| Crystal | Symmetry | System | Functional | Remark | Result | expt. |
|---|---|---|---|---|---|---|
| C12H20CoN2O12 | C2/m | 1 GPa | HLE16 | - | largest spin moment on one atom 2.695 μB | - |
| europium(III) bromide | Cmcm | - | HSE06+D3(BJ) | - | largest spin moment on one atom 6.009 μB | - |
| C30H16N9 | P-1 | at 2 GPa | rVV10 | - | largest spin moment on one atom 0.026 μB | - |
| BaMnAs2 | I4/mmm | 1.5 GPa | DFT (PBEsol) | - | largest spin moment on one atom 3.041 μB | - |
| Zr2Ti2CrN5 | Cm | spins up-up-down | r2SCAN-L | - | largest spin moment on one atom 2.361 μB | - |
| Gd2CN2O2 | P-3m1 | biaxially strained by -0.8% in the (0001) plane | r2SCAN meta-GGA | - | largest spin moment on one atom 6.752 μB; energy relative to the unstrained cell 1.456 meV/atom; mean in-plane stress, positive in tension -1.737 GPa | - |
| barium vanadium sulfide | Pm-3m | 2 GPa | DFT (PBEsol) | doubtful | largest spin moment on one atom 0.289 μB | - |
| Mn3N | P6322 | biaxially strained by -0.8% in the (10-10) plane | HSE06 hybrid DFT | - | largest spin moment on one atom 3.461 μB | - |
| RaCrF6 | R-3m | fixed RaMoF6 cell | HSE06 hybrid DFT | - | largest spin moment on one atom 2.020 μB | - |
| Mg2Sc3MnS8 | R-3m | 2 GPa | HSE06 hybrid DFT | - | largest spin moment on one atom 4.023 μB | - |
| CrAsSe4 | C2/m | spins up-up-down | HSEsol | - | largest spin moment on one atom 2.941 μB | - |
| Hg2Mn6S7Se | P3m1 | - | HSE06 hybrid DFT | not the ground state | largest spin moment on one atom 4.543 μB | - |
| gamma-MnS | P63mc | at 1.5 GPa | r2SCAN meta-GGA | not the ground state | largest spin moment on one atom 4.277 μB | MnS (wurtzite, P63mc) at ambient pressure: ordered moment = 5 μB (for Mn) |
| Zn2CrO4 | C2/c | fixed Zn2WO4 cell | N12 | - | largest spin moment on one atom 1.699 μB | - |
| Ba2LaCr3O8 | P4/mmm | - | PBE+U | - | largest spin moment on one atom 2.850 μB | - |
| Mg2Mn4Se4TeS | Cm | - | DFT-LDA | - | largest spin moment on one atom 4.623 μB | - |
| BaNiTe2O8 | R-3 | two-up, one-down spin sequence | DFT (PBEsol) | - | largest spin moment on one atom 1.486 μB; energy relative to the parallel start -1.519 meV per Ni atom | - |
| TiMn2Te6 | C2/m | sheared by +3% between the [010] and [001] axes | HSE06 hybrid DFT | - | largest spin moment on one atom 3.821 μB | - |
| MnSbS2Br | C2/m | biaxially strained by -2% in the (001) plane | HSEsol | - | largest spin moment on one atom 4.531 μB | - |
| CoTiCl6 | R-3 | - | HSE06 hybrid DFT | - | largest spin moment on one atom 2.706 μB; median energy of the optical transitions 6.810 eV | - |
| MnNiSeS3 | Cm | - | HSE06 hybrid DFT | - | largest spin moment on one atom 3.320 μB | - |
| SrV10O15 | Cmce | +3% uniaxial deformation along [010], cell otherwise fixed | HSE06 hybrid DFT | doubtful | largest spin moment on one atom 1.847 μB | - |
| Sc4CoCu3 | P4/mmm | biaxially strained by -3.6% in the (001) plane | DFT (PBEsol) | doubtful | largest spin moment on one atom 0.400 μB; energy relative to the unstrained cell 16.42 meV/atom | - |
| MnHg3Se4 | P-43m | ferromagnetically ordered | PBEsol+SOC | - | largest spin moment on one atom 4.138 μB; largest orbital moment on one atom, in size 0.012 μB | - |